Computed values

formula & system & functional & remark & d_min(Al–N) [Å] & maximum Al–N bond length [Å] & Al–As(ads) bond length [Å] \\
\hline
AlN(10-10) (clean surface) & surface Al atom (bonded to 3 N, and to As of the adsorbate; 0.1 Å below the adsorbate-free surface's top heavy atom) beside intact adsorbed AsH3, adsorbate coverage of 1.08 per nm² & r²SCAN+rVV10 & at best metastable, as a reacted form is lower & 1.78 & 1.87 & 2.61 \\